[rev-vdW-DF2] Mn₂SeTe in P-6m2, biaxial ε_∥ = -1.6%, (0001) plane: maximum local spin moment = 3.896 μ_B